We ran r2SCAN on NiCu4 (P42/m) (at 4 GPa) and found that its volume change is -2.145 %.